Computed values

Crystal & Symmetry & Case & Theory & Remark & Result \\
\hline
amorphous In-Ga-Zn-O (In:Ga:Zn = 10:1:1) & - & O atom (bonded to 2 In and 1 Zn; 3.66 Å from the defect) at an O vacancy (charge +2; the missing O was bonded to 3 In and 1 Zn; nearest metals Zn at 2.1 Å, In at 2.2 Å, In at 2.3 Å, In at 2.3 Å and Ga at 3.4 Å) & HSE06 on r2SCAN geometries & such values missed their lab check; a learned potential made the glass & nuclear quadrupole coupling constant C_Q of ¹⁷O 5.25 MHz \\
gaseous BeBr & - & name: beryllium monobromide & ωB97M-V//ωB97X-D3(BJ) & not checked against measurements & vertical ionization energy 8.45 eV; ionization energy (adiabatic) 8.36 eV; vertical first electron affinity 1.20 eV; adiabatic electron affinity 1.33 eV; anion VDE 1.54 eV \\
gaseous PhCF3⁺ & - & doublet, cation of: trifluoromethylbenzene & ωB97X-D3(BJ) & - & lowest Hirshfeld spin population on one C atom that bears no H 0.00; highest Hirshfeld spin population on one C atom that bears no H 0.04; lowest Hirshfeld group spin population ρs(CH) 0.04; highest Hirshfeld spin population among the CH groups 0.37 \\
clean W(110) & - & reaction [C2H3O2]* + Mo(C6H6)2 → [C2H3O2]Mo(C6H6)* + C6H6 at a full inhibitor layer of acetic acid (bound by AcOH → C2H3O2* + ½ H2; 7.4 per nm²), less one molecule per cell,, at a gas pressure of 10 Pa, in a 1.48 nm² simulation cell & transition-state theory on rev-vdW-DF2//r2SCAN+rVV10 & not checked against measurements; a lower path may exist; a structure isn't fully relaxed; from a constrained structure, not a true saddle; the top may be a constrained point on the way into the layer; the true top may be higher; with estimated vibrations & lg(r_net / s⁻¹) per site, competing pathways excluded, T = 150 °C -33.3; lg(r_net / s⁻¹) per site, competing pathways excluded, T = 250 °C -27.1; lg(r_net / s⁻¹) per site, competing pathways excluded, T = 350 °C -22.8 \\
ZrO2 (Pca2₁) doped with Ge at 6.25% of the cation sublattice & - & (111) film, +2% biaxial strain, Zr30Ge2O64 SQS cell, homogeneous polarization switching with polar and spacer layers interchanged & r2SCAN+rVV10 & this method missed its lab check; the polar phase is strongly distorted; real films switch at far lower fields & forward intrinsic coercive field (maximum-slope estimate from the switching path) 3.7 MV/cm; theoretical intrinsic coercivity from the steepest slope of the polarization-reversal path, backward 3.7 MV/cm \\
gas-phase dissociative ionization e⁻ + Ta(tBu)F4 → Ta(tBu)F3⁺ (rearranged) + F + 2 e⁻ & - & - & r2SCAN-D4//ωB97X-D3(BJ) & not checked against measurements & thermodynamic energy threshold E_thr at 0 K 12.55 eV \\
Li interstitial in a-InGaZnO4 & - & EF halfway between the valence and conduction band edges & HSE06 on r2SCAN geometries & not checked against measurements; a learned potential made the glass & energetically favored charge state 1 e \\
the reaction Ti(NH)F2* → Ti(HF)NF* on N/Ti-terminated TiN(100) & - & - & optB88-vdW//rev-vdW-DF2 & this method puts whole depositions too far uphill & surface reaction energy ΔE, each adsorbate in its own cell 2.67 eV \\
amorphous In-Ga-Zn-O (In:Ga:Zn = 2:1:1) & - & In atom (bonded to 6 O; 3.97 Å from the defect) at an O vacancy (charge +2; the missing O was bonded to 3 In and 1 Zn; nearest metals In at 2.2 Å, In at 2.6 Å, Zn at 2.7 Å, In at 2.7 Å and In at 3.3 Å) & r2SCAN & not checked against measurements; a learned potential made the glass; includes a lasting rearrangement of the glass; without the cell's charged background, about 0.2 eV higher per unit of positive charge; with the core hole its sign may differ & In 1s XPS binding energy shift (initial-state approximation) referenced to the mean of all In sites in the defect-free film -0.14 eV; ΔEB(In 1s, initial state) with respect to the same site in the defect-free cell 0.29 eV \\
decomposition SiH3I* → SiH2I* + H* over Ni-terminated δ-Ni2Si(100), indexed with b < a < c & - & - & harmonic transition-state theory on rev-vdW-DF2 & this method missed its lab check on barriers; a pose with a barely broken bond is lower; it probably has a faster way to split & log10 of the reverse rate coefficient in s⁻¹ per surface site at 300 °C, for unit coverages of the reacting species 10.5 \\
N in place of one Ir atom 4.4 Å below the Ir(111) surface & - & N relaxes off the site & rev-vdW-DF2 & this method missed its lab check on pure metals & substitution energy E_sub with NH3 gas minus 3/2 H2 as the N reservoir and solid Ir as the Ir reservoir 4.51 eV \\
F⁻ attack on SiH(SiH3)2–H (molecular model of silicon) in water with rupture of the Si–H bond & - & associative pathway, 3 additional explicit waters, etchant concentration 1 mol/L & r2SCAN-D4/SMD//B3LYP-D4 & this method missed its lab check & Gibbs free energy barrier at 25 °C (largest rise from the reactants or any preceding minimum) 100.6 kJ/mol; log10 k (Eyring, per bond, k in s⁻¹, 25 °C, 1 M etchant) -4.8 \\
gaseous 1,4-di-tert-butyl-1,4-diazabutadiene (tBu-dad) & - & C atom (bonded to N and 3 C; one of 2 alike), molecule in vacuo & PBEsol ΔSCF on r2SCAN+rVV10 geometries & - & C 1s CEBE (vs. vacuum, calibrated to one measured line) 291.40 eV; shift in C 1s core ionisation energy relative to carbon attached to 4 H in CH4 gas 0.56 eV \\
low-density amorphous structure of InGaZnO4 at 5.53 grams per cubic centimetre & - & O atom (bonded to 1 Ga and 2 Zn; 3.68 Å from the defect) at an O vacancy (charge 0; the missing O was bonded to 2 In and 1 Zn; nearest metals In at 1.6 Å, In at 1.9 Å, Zn at 3.4 Å, Zn at 3.4 Å and Zn at 3.5 Å) & LAK on r2SCAN geometries & such values missed their lab check; a learned potential made the glass & nuclear quadrupole coupling constant C_Q of ¹⁷O -4.43 MHz \\
gaseous ReO(NMe2) & - & name: (dimethylamido)oxorhenium & ωB97X-D3(BJ) & - & interatomic distance d(Re-O) 1.678 Å; interatomic distance d(Re-N) 1.880 Å; nitrogen–rhenium–oxygen angle 133 ° \\
CCHNCC* dissociation into CCHNC* and C* on Ni(111) & - & - & r2SCAN+rVV10//rev-vdW-DF2 & the same calculation in rev-vdW-DF2 missed its lab check & reaction barrier measured from the adsorbed reactant 1.37 eV \\
9R Li & R-3m & r2SCAN structure & r2SCAN + Boltzmann transport with a constant relaxation time & this method missed its lab check on Hall coefficients for a constant mean free path & normal Hall coefficient at 295 K (low field along a, negative for n-type conduction) -1.33 ×10⁻¹⁰ m³/C; 295 K low-field ordinary Hall coefficient (B along c, electrons negative, holes positive) -1.19 ×10⁻¹⁰ m³/C; directional mean of the ordinary Hall coefficient for ωcτ ≪ 1 at 295 K (RH < 0 for electrons) -1.28 ×10⁻¹⁰ m³/C \\
W-substitutional Rh in freestanding ML 2H-WS2 & - & - & rev-vdW-DF2 & not checked against measurements & E_form (neutral, vs. fcc Rh and bcc W) 3.76 eV \\
wurtzite Al0.75Sc0.25N doped with 4.17% Y on the cation sites & - & fully relaxed, single Al34Sc12Y2N48 SQS & PBEsol & not checked against measurements & a 3.255 Å; c 5.012 Å \\
the reaction SiCl2N(CH3)2* → SiClN(CH3)2* + Cl* on Si-terminated hexagonal MoSi2(10-11) & - & - & harmonic transition-state theory on RPBE//rev-vdW-DF2 & - & log10 of the forward rate constant in s⁻¹ at 200 °C 9.0; log10 of the forward rate constant in s⁻¹ at 300 °C 9.7; log10 of the forward rate constant in s⁻¹ at 400 °C 10.2; log10 of the reverse rate coefficient in s⁻¹ per surface site at 300 °C, for unit coverages of the reacting species 5.7 \\
CH3NC* dissociation to CH2NC* + H* on the CoAl(110) surface exposing both Al and Co & - & - & harmonic transition-state theory on r2SCAN+rVV10//rev-vdW-DF2 & the same calculation in rev-vdW-DF2 missed its lab check on barriers; the slab's lower magnetic state isn't used & log10 of the forward rate constant in s⁻¹ at 200 °C 1.3; log10 of the forward rate constant in s⁻¹ at 300 °C 3.1; log10 of the forward rate constant in s⁻¹ at 400 °C 4.5; log10 of the reverse rate coefficient in s⁻¹ per surface site at 300 °C, for unit coverages of the reacting species 3.7 \\
Ni_3 cluster on the bare WC(0001) surface with W as the outermost layer & - & best structure from the search, no reaction with the substrate & r2SCAN+rVV10 & this method missed its lab check & −E_form per atom of the adsorbed cluster, relative to isolated adatoms (positive = stable) 0.17 eV; E_detach (one atom to an isolated adatom) 0.41 eV; per-atom energy with the bulk metal as zero 0.12 eV; average energy per atom needed to remove all atoms of the cluster from the surface to vacuum as free atoms 4.72 eV \\
gas-phase dissociative electron attachment e⁻ + HNEt2 → CH3CH2NHCH2CH2⁻ + H & - & parent molecule: diethylamine & PBE0-D3(BJ)//ωB97X-D3(BJ) & not checked against measurements & thermodynamic energy threshold E_thr at 0 K 4.04 eV \\
2×1-reconstructed Si(001), otherwise H-terminated & - & reaction Si3H8(g) → Si2H5* + SiH3* (dissociative adsorption) at neighbouring atoms of two dimers in one row (bare Si and bare Si), cell cross-section 2.36 nm² parallel to the surface & transition-state theory on HSE06-D3(BJ)//r2SCAN+rVV10 & r2SCAN+rVV10 missed its lab check on barriers & log₁₀ of the first-order rate constant for reaction from the adsorbed state, in s⁻¹, at 800 °C 10.6; log₁₀ of the first-order rate constant for reaction from the adsorbed state, in s⁻¹, at 1000 °C 10.8 \\